r2SCAN meta-GGA predicts that Ca2ZnWO6 (space group I4/m) (remark: doubtful: two programs disagree under PBEsol) has a static permittivity of 52.8.

r2SCAN meta-GGA gives Ba4Tl3InP4 (space group Cm) (remark: doubtful) a static permittivity of 16.4.

r2SCAN meta-GGA gives Zn5Se2S2Te (space group Imm2) a static permittivity of 9.5.

GGA-PBEsol gives bismuth orthophosphate (space group Cmcm) (at 2 gigapascals) a static permittivity of 32.6.

GGA-PBEsol gives Ca2BaTe3 (space group P-3m1) a static permittivity of 12.9.

r2SCAN meta-GGA gives silicon(IV) oxide (space group C2) a static permittivity of 3.3. In the lab, SiO2 (phase not stated) shows a static permittivity of 3.9.

r²SCAN+D3(BJ) predicts that Cu2AlGaTe4 (space group I-4) (remark: doubtful) has a static permittivity of 11.6.

r2SCAN meta-GGA predicts that CuGa2S3Br (space group Cm) (remark: doubtful) has a static permittivity of 8.2.

GGA-PBEsol predicts that RbMgAgTe2 (space group I-4m2) has a static permittivity of 11.4.

DFT-LDA predicts that Sr2PdO4 (space group Cmmm) (remark: doubtful) has a static permittivity of 11.4.

r2SCAN meta-GGA gives LaBi2O4Br (space group P4/mmm) a static permittivity of 32.6.

r²SCAN+D3(BJ)-ATM gives gahnite (zinc aluminate) ((110)-plane biaxial strain: -2%) a static permittivity of 8.1. In the lab, unstrained ZnAl2O4 (spinel, Fd-3m) shows a static permittivity of 8.71 (microwave frequency, transparent SPS ceramic).